intermediate in the aqueous cleavage of the Si-O bond of Si(C3H7)(OH)2-OSiH3 (a cluster model of a low-k film or a silane's monolayer) by OH⁻, 3 further explicit waters, etchant at 1 mol/L, associative path; at this point: adduct by B3LYP-D4/C-PCM => silicon–oxygen separation along the bond to the leaving group 1.785 Å
second TS in the Si-O bond-breaking reaction of the SiO$_{2}$ model cluster Si(OSiH$_{3}$)(OH)F-OSiH$_{3}$ with HF$_{2}$⁻(aq), 3 further explicit waters, etchant at 1 mol/L, associative path; at this point: Si-O breaks and H transfer by B3LYP-D4/C-PCM => silicon–oxygen separation along the bond to the leaving group 2.305 Å, modulus of the imaginary frequency ω$_{i}$ 147 cm-1
third intermediate in the aqueous cleavage of the Si-O bond of SiF3-OH by H3PO4, 3 further explicit waters, etchant at 1 mol/L, associative path; at this point: adduct by B3LYP-D4/C-PCM => silicon–oxygen separation along the bond to the leaving group 1.838 Å
the second transition state in the aqueous cleavage of the Si-O bond of Si(CH3)3-OSiH3 (a cluster model of a low-k organosilicate) by water (helped by H2SO4), 3 further explicit waters, etchant at 1 mol/L, its parts already together, associative path; at this point: Si-O breaks and H transfer by B3LYP-D4/C-PCM => silicon–oxygen separation along the bond to the leaving group 2.288 Å, modulus of the imaginary frequency ω$_{i}$ 66 cm-1
reaction intermediate for Si–O bond cleavage by HF$_{2}$⁻ in the SiO$_{2}$ cluster model Si(OH)$_{3}$-OSiH$_{3}$ in aqueous solution, 3 further explicit waters, etchant at 1 mol/L, associative path; at this point: adduct by B3LYP-D4/C-PCM => silicon–oxygen separation along the bond to the leaving group 1.715 Å, Si-F bond length (entering group) 1.761 Å, ∠(new ligand–central atom–leaving group) 178 °
the first transition state in the aqueous cleavage of the Si-O bond of Si(CH2SiH3)(OH)2-OSiH3 (a cluster model of a low-k film or a silane's monolayer) by HF, 3 further explicit waters, etchant at 1 mol/L, associative path; at this point: Si-F forms and 2 H transfers by B3LYP-D4/C-PCM => silicon–oxygen separation along the bond to the leaving group 1.721 Å, modulus of the imaginary frequency ω$_{i}$ 441 cm-1, Si-F distance (forming bond) 1.927 Å, angle between the incoming and leaving groups at the reaction center 175 °
fourth transition state in the aqueous cleavage of the Si-O bond of SiF3-OSi(NH2)3 (a cluster model of silicon oxynitride) by HF2⁻, 3 further explicit waters, etchant at 1 mol/L, associative path; at this point: Si-O breaks by B3LYP-D4/C-PCM => silicon–oxygen separation along the bond to the leaving group 1.669 Å, modulus of the imaginary frequency ω$_{i}$ 86 cm-1
second transition state in the aqueous cleavage of the Si-O bond of Si(CH3)(OH)2-OSiH3 (a cluster model of a low-k organosilicate) by water (helped by H3PO4), 3 further explicit waters, etchant at 1 mol/L, associative path; at this point: Si-O breaks and 2 H transfers by B3LYP-D4/C-PCM => silicon–oxygen separation along the bond to the leaving group 1.932 Å, modulus of the imaginary frequency ω$_{i}$ 534 cm-1
first intermediate in the aqueous cleavage of the Si-O bond of Si(CH=CH2)(OH)2-OSiH3 (a cluster model of a low-k film or a silane's monolayer) by water (helped by H3PO4), 3 further explicit waters, etchant at 1 mol/L, associative path; at this point: adduct by B3LYP-D4/C-PCM => silicon–oxygen separation along the bond to the leaving group 1.742 Å
the second intermediate in the aqueous cleavage of the Si-O bond of SiF3-OSi(OH)F2 (a cluster model of SiO2) by water, 3 further explicit waters, in pure water, associative path; at this point: adduct by B3LYP-D4/C-PCM => silicon–oxygen separation along the bond to the leaving group 1.668 Å
intermediate in the aqueous cleavage of the Si-O bond of Si(OH)3-OSi(OH)3 (a cluster model of SiO2) by acid hydrolysis with H3O⁺, 3 further explicit waters, etchant at 1 mol/L, associative path; at this point: adduct by B3LYP-D4/C-PCM => silicon–oxygen separation along the bond to the leaving group 1.910 Å
third transition state in the aqueous cleavage of the Si-O bond of Si(OH)3-OGe(OH)3 (a cluster model of SiGe's oxide) by water (helped by H3PO4), 3 further explicit waters, etchant at 1 mol/L, associative path; at this point: H transfer by B3LYP-D4/C-PCM => silicon–oxygen separation along the bond to the leaving group 1.868 Å, modulus of the imaginary frequency ω$_{i}$ 617 cm-1
first intermediate in the aqueous cleavage of the Si-O bond of SiF3-OSi(NH2)3 (a cluster model of silicon oxynitride) by acid hydrolysis with H3O⁺, 3 further explicit waters, etchant at 1 mol/L, associative path; at this point: adduct by B3LYP-D4/C-PCM => silicon–oxygen separation along the bond to the leaving group 1.634 Å
intermediate in the aqueous cleavage of the Si-O bond of Si-OH at a corner of the cube Si8O12, whose other corners bear H (a cluster model of SiO2) by HF, 3 further explicit waters, etchant at 1 mol/L, associative path; at this point: adduct by B3LYP-D4/C-PCM => silicon–oxygen separation along the bond to the leaving group 1.793 Å, Si-F bond length (entering group) 1.809 Å, ∠(new ligand–central atom–leaving group) 178 °
second intermediate in the aqueous cleavage of the Si-O bond of Si(OH)2F-OSiH3 (a cluster model of SiO2) by acid hydrolysis with H3O⁺, 2 further explicit waters, etchant at 1 mol/L, associative path; at this point: adduct by B3LYP-D4/C-PCM => silicon–oxygen separation along the bond to the leaving group 1.913 Å
second transition state in the aqueous cleavage of the Si-O bond of Si(OH)3-OSO2OH (a cluster model of SiO2 in sulfuric acid) by water, 3 further explicit waters, in pure water, associative path; at this point: Si-O breaks and H transfer by B3LYP-D4/C-PCM => silicon–oxygen separation along the bond to the leaving group 1.989 Å, modulus of the imaginary frequency ω$_{i}$ 471 cm-1